Ag5Zn6Al intermetallic (space group Immm, no. 71) was studied in DFT (r2SCAN), where its imaginary part of the interband dielectric function at 0.5 eV equals 58, its imaginary part of the interband dielectric function at 0.75 eV equals 39, its imaginary part of the interband dielectric function at 1 eV equals 27, its imaginary part of the interband dielectric function at 1.25 eV equals 27, its imaginary part of the interband dielectric function at 1.5 eV equals 25 and its imaginary part of the interband dielectric function at 2 eV equals 18. Within r2SCAN shifted to the HSE06 gap, Cs2Rb3PuO6 (cesium rubidium plutonium oxide) (space group C2/m, no. 12) is found to have a threshold energy for direct absorption of 1 per micrometer of 3.49 eV, a calculated onset energy in excess of the band gap Eg of 0.09 eV, a threshold energy for direct absorption of 10 per micrometer of 3.56 eV, an α at 589 nm (direct transitions only) of 0.00 per μm and a maximum theoretical PV efficiency for a 0.5-micrometer-thick absorber (direct absorption only) of 1.3 %. Within hybrid DFT (HSE06), Zn2SiF8 (space group C2/m) is found to have a calculated band-gap energy of 7.23 eV. Within DFT (r2SCAN), zinc titanium nitride (space group P3m1, no. 156) is found to have a r²SCAN bandgap excluding SOC of 1.35 eV. Within DFT (r2SCAN), K3Na2TlF6 (potassium sodium thallium fluoride) (space group C2/m, no. 12) is found to have an electric field gradient Vzz at Na of 0.53 ×10²¹ V/m², an EFG asymmetry parameter η at the Na site of 0.87, a magnitude of the Na quadrupole coupling constant of 1.33 MHz, a frequency of the uppermost Na NQR line of 0.745 MHz, an electric field gradient Vzz at Tl of -7.77 ×10²¹ V/m² and an EFG asymmetry parameter η at the Tl site of 0.63. Sr2YScSe4 (strontium yttrium scandium selenide) (space group P2/m, no. 10) was studied in r2SCAN+rVV10, where its atomic volume equals 25.5 Å3/atom. EuNi2Si2 (space group I4/mmm) was studied in DFT (r2SCAN), where its highest spin moment in any atom-centred sphere equals 6.65 μ_B. Within hybrid DFT (HSE06), Li2TiN2 (lithium titanium nitride) (space group P-3m1, no. 164) is found to have a calculated Eg^dir of 2.60 eV and a calculated Eg (with SOC) of 1.89 eV.